First-principles data

CaPt$_{3}$P (calcium platinum phosphide) (I4mm) by optB88-vdW => electronic density of states near the Fermi level (within about 0.2 eV) 0.603 states/eV per atom
TiGeS2Se2 (C2/m), on the lattice of SiGeS2Se2 by DFT (LDA) => electronic density of states near the Fermi level (within about 0.2 eV) 0.255 states/eV per atom
ScRhGe (scandium rhodium germanide) (P$\bar{6}$2m), fixed ScCuGe cell by DFT (LDA) => electronic density of states near the Fermi level (within about 0.2 eV) 0.420 states/eV per atom
Cu2In (Cmcm), +1.5% biaxial strain in the (001) plane by MS-B86bl => electronic density of states near the Fermi level (within about 0.2 eV) 0.277 states/eV per atom
PdCu4Bi (F-43m), on the lattice of PdCu4Sb by DFT (PBEsol) => electronic density of states near the Fermi level (within about 0.2 eV) 0.382 states/eV per atom
ScRhSi (scandium rhodium silicide) (P$\bar{6}$2m) by HSEsol => electronic density of states near the Fermi level (within about 0.2 eV) 0.248 states/eV per atom
AlTe (aluminum telluride) (Fm$\bar{3}$m), -0.75% [001] uniaxial strain by SCAN => electronic density of states near the Fermi level (within about 0.2 eV) 0.418 states/eV per atom, average Fermi velocity 10.40 10⁵ m/s, E$_{strained}$ − E$_{unstrained}$ 0.377 meV per atom, σ (uniaxial, tension positive) -0.732 GPa
FeRu$_{3}$Al$_{4}$ intermetallic (P4/mmm) by hybrid DFT (HSE06) => electronic density of states near the Fermi level (within about 0.2 eV) 0.313 states/eV per atom, electron spin polarization in an energy window around E$_{F}$ -14.77 %, modulus of rigidity (Hill average) 91.87 GPa, Hill Young's modulus E$_{H}$ 216.6 GPa, stiffness matrix element C11 208.5 GPa, stiffness matrix element C12 4.24 GPa